Calculated properties

YAgAl2 [#63] by r²SCAN → ratio of the second-largest to the largest principal plasma energy 0.93, α_sol (flat surface) 44 %, visible light transmittance of a film 10 nm thick 19 %, −Re(ε)/Im(ε) at a wavelength of 633 nm 0.00, optical reflectivity at a wavelength of 633 nm 57 %, difference in %R between polarizations (λ = 633 nm) 8 points
full-Heusler Co2MnAl by r²SCAN → ratio of the second-largest to the largest principal plasma energy 1, α_sol (flat surface) 49 %, visible light transmittance of a film 200 nm thick 0.00 %, −Re(ε)/Im(ε) at a wavelength of 555 nm 0.00, optical reflectivity at a wavelength of 555 nm 46 %, difference in %R between polarizations (λ = 555 nm) 0 points
Ti3Si2 [#127] by r²SCAN → ratio of the second-largest to the largest principal plasma energy 0.68, α_sol (flat surface) 47 %, visible light transmittance of a film 10 nm thick 26.8 %, −Re(ε)/Im(ε) at a wavelength of 555 nm 0.00, optical reflectivity at a wavelength of 555 nm 47 %, difference in %R between polarizations (λ = 555 nm) 1 points
TiNiZn3 [#221] by r²SCAN → ratio of the second-largest to the largest principal plasma energy 1, α_sol (flat surface) 44 %, visible light transmittance of a film 200 nm thick 0.00 %, −Re(ε)/Im(ε) at a wavelength of 555 nm 0.00, optical reflectivity at a wavelength of 555 nm 50 %, difference in %R between polarizations (λ = 555 nm) 0 points
La3Sn7 [#65] by r²SCAN → ratio of the second-largest to the largest principal plasma energy 0.88, α_sol (flat surface) 34 %, visible light transmittance of a film 10 nm thick 22 %, −Re(ε)/Im(ε) at a wavelength of 633 nm 0.22, optical reflectivity at a wavelength of 633 nm 62 %, difference in %R between polarizations (λ = 633 nm) 5 points
La3RhSn [Pnma] by r²SCAN → ratio of the second-largest to the largest principal plasma energy 0.93, α_sol (flat surface) 47 %, visible light transmittance of a film 10 nm thick 28 %, −Re(ε)/Im(ε) at a wavelength of 633 nm 0.00, optical reflectivity at a wavelength of 633 nm 53 %, difference in %R between polarizations (λ = 633 nm) 10 points
TiCrC2 [#194] by r²SCAN (remark: only rough, in a semimetal) → ratio of the second-largest to the largest principal plasma energy 0.99
SrLa8Co4 [I4/m] by r²SCAN → ratio of the second-largest to the largest principal plasma energy 0.70, α_sol (flat surface) 40 %, visible light transmittance of a film 10 nm thick 24 %, −Re(ε)/Im(ε) at a wavelength of 633 nm 0.18, optical reflectivity at a wavelength of 633 nm 57 %, difference in %R between polarizations (λ = 633 nm) 8 points
Sc5SiS4 [#87] by r²SCAN → ratio of the second-largest to the largest principal plasma energy 0.86, α_sol (flat surface) 50 %, visible light transmittance of a film 200 nm thick 0.00 %, −Re(ε)/Im(ε) at a wavelength of 555 nm 0.00, optical reflectivity at a wavelength of 555 nm 32 %, difference in %R between polarizations (λ = 555 nm) 2 points
MgHfPd [P4/nmm] by r²SCAN → ratio of the second-largest to the largest principal plasma energy 1, α_sol (flat surface) 41 %, visible light transmittance of a film 10 nm thick 20 %, −Re(ε)/Im(ε) at a wavelength of 633 nm 0.00, optical reflectivity at a wavelength of 633 nm 52 %, difference in %R between polarizations (λ = 633 nm) 11 points
Pd20Te7 [R-3] by r²SCAN → ratio of the second-largest to the largest principal plasma energy 0.92, α_sol (flat surface) 42 %, visible light transmittance of a film 10 nm thick 28 %, −Re(ε)/Im(ε) at a wavelength of 633 nm 0.13, optical reflectivity at a wavelength of 633 nm 55 %, difference in %R between polarizations (λ = 633 nm) 5 points
TaNb2VTe8 [#160] by r²SCAN → ratio of the second-largest to the largest principal plasma energy 1, α_sol (flat surface) 64 %, visible light transmittance of a film 10 nm thick 40 %, −Re(ε)/Im(ε) at a wavelength of 633 nm 0.00, optical reflectivity at a wavelength of 633 nm 35 %, difference in %R between polarizations (λ = 633 nm) 8 points
SrMgPd [#14] by r²SCAN → ratio of the second-largest to the largest principal plasma energy 0.89, α_sol (flat surface) 34 %, visible light transmittance of a film 10 nm thick 45 %, −Re(ε)/Im(ε) at a wavelength of 633 nm 0.98, optical reflectivity at a wavelength of 633 nm 67 %, difference in %R between polarizations (λ = 633 nm) 17 points
Ga4BiSb3 [P-43m], wavelength: 250, thickness: 10 by PBEsol (remark: only rough, in a semimetal) → ratio of the second-largest to the largest principal plasma energy 1
GeSb3Se6 [#146] by r²SCAN → ratio of the second-largest to the largest principal plasma energy 1, α_sol (flat surface) 60 %, −Re(ε)/Im(ε) at a wavelength of 1064 nm 0.00, optical reflectivity at a wavelength of 1064 nm 33 %, difference in %R between polarizations (λ = 1064 nm) 3 points
Y3Ni4B4C3 [#139] by r²SCAN → ratio of the second-largest to the largest principal plasma energy 1, α_sol (flat surface) 48 %, visible light transmittance of a film 200 nm thick 0.00 %, −Re(ε)/Im(ε) at a wavelength of 555 nm 0.03, optical reflectivity at a wavelength of 555 nm 50 %, difference in %R between polarizations (λ = 555 nm) 17 points